With r2SCAN+rVV10, we obtain for NaCa(BF4)3 (space group P312) a formation energy of -3.3 eV per atom. Calculations on CsLi2Re3O12 (space group R-3c) with r2SCAN meta-GGA yield a net magnetic moment of 0.0 μB per atom. Calculations on YSb2Te (space group P4/nmm) with r2SCAN+rVV10 yield a formation energy of -0.8 eV per atom. Calculations on ScHf3C4 (space group Pm-3m) with anisotropic Eliashberg theory in PBEsol yield a superconducting temperature by anisotropic Eliashberg theory of 0.0 K.